DFT results

lapieite (CuNiSbS3), (001) in-plane biaxial strain of -0.5% by SevenNet-l3i5+D3(BJ) (machine-learned potential) (remark: doubtful: it relaxed to a cell whose proportions differ from the given one's by over 8%) -> energy relative to the unstrained cell 0.186 meV/atom, mean in-plane stress, positive in tension -0.331 GPa
Pd5Cu3 (P4/mmm), applied [100]–[001] shear of +2.25% by MEAM (force field) -> energy relative to the unstrained cell 1.677 meV/atom, shear stress 1.808 GPa
CaAgTeF (P4/nmm), -1% axial strain in the [001] direction by r²SCAN -> energy relative to the unstrained cell 0.414 meV/atom, uniaxial stress, positive in tension -0.527 GPa
CrSi (P213), (110) in-plane biaxial strain of -1.5% by r²SCAN (remark: doubtful) -> energy relative to the unstrained cell 7.744 meV/atom
Pb4GeS2Se3 (R-3m), (11-20) in-plane biaxial strain of -1.5% by GGA-PBEsol -> energy relative to the unstrained cell 4.212 meV/atom, mean in-plane stress, positive in tension -1.776 GPa
L12 Ni3Fe (Pm-3m), (111) in-plane biaxial strain of +4.5% by EAM (force field) -> energy relative to the unstrained cell 57.76 meV/atom, mean in-plane stress, positive in tension 15.63 GPa
Cd3STe2 (Imm2), (001) in-plane biaxial strain of -2% by r²SCAN+rVV10 -> energy relative to the unstrained cell 3.555 meV/atom, mean in-plane stress, positive in tension -0.854 GPa
scrutinyite (PbO2), -0.8% axial strain in the [001] direction by GGA-PBEsol -> energy relative to the unstrained cell 0.398 meV/atom, uniaxial stress, positive in tension -0.978 GPa
Pb4SnSTe4 (I4/mmm), -0.8% axial strain in the [001] direction by LDA -> energy relative to the unstrained cell 0.888 meV/atom, uniaxial stress, positive in tension -1.173 GPa
BaPdS2 (Cmcm), (001) in-plane biaxial strain of -2% by optB88-vdW -> energy relative to the unstrained cell 7.447 meV/atom, mean in-plane stress, positive in tension -2.366 GPa
SnPb7Se4Te4 (Pm), (010) in-plane biaxial strain of -2.4% by GFN1-xTB (tight binding) -> energy relative to the unstrained cell 14.79 meV/atom, mean in-plane stress, positive in tension -3.413 GPa
delta-AuSn (P63/mmc), +2% biaxial strain in the (0001) plane, other dimensions held by CHGNet 0.3.0 (machine-learned potential) -> energy relative to the unstrained cell 6.992 meV/atom, mean in-plane stress, positive in tension 1.934 GPa